Computed values

tetragonal Hf₅NbAu₂ (P4̄m2)
functional: DFT-PBEsol
E_f: -0.3 eV/atom

tetragonal CaZr₂Pd₂ (I4/mmm)
functional: DFT-PBEsol
E_f: -0.4 eV/atom

trigonal MgBeSbH (P3m1)
functional: hybrid DFT (HSE06)
remark: doubtful: it includes the strain energy of another functional's geometry
E_f: -0.1 eV/atom

tetragonal Sr₃V₂O₆ (I4/mmm)
functional: hybrid DFT (HSE06)
E_f: -2.8 eV/atom